DFT results

| Formula | Symmetry | Case | Method | Total magnetic moment per cell [Bohr magnetons] | Maximum atom-resolved spin moment [Bohr magnetons] | Maximum on-site orbital magnetic moment (absolute value) [Bohr magnetons] |
|---|---|---|---|---|---|---|
| AgAlTe2 | I-42d, no. 122 | Ru replacing Ag, dopant: Ru, 10% | PBEsol+SOC | 2.988 | 1.854 | 0.200 |